4H-SiC, P dopant on a C site neighboring a Mg dopant on a Si site, 4H polytype, charge +2, spin 3/2, on the quasi-cubic site of C and the quasi-cubic site of Si, about C3v symmetry, nucleus: C with 4 Si at 1.87 to 1.90 Å, 2.85 Å from the atom with the most spin, mean of 6 alike / DFT-HSE06 / carbon-13 contact hyperfine coupling 4.12 MHz / ¹³C anisotropic hyperfine parameter b (A∥ = a + 2b) 2.36 MHz / ∫(ρ↑ − ρ↓) dV over the atom's Voronoi cell 0.063 electrons / spin-up minus spin-down s occupation in the atom's PAW sphere 0.003 electrons / atomic p spin population ρp (PAW sphere) 0.038 electrons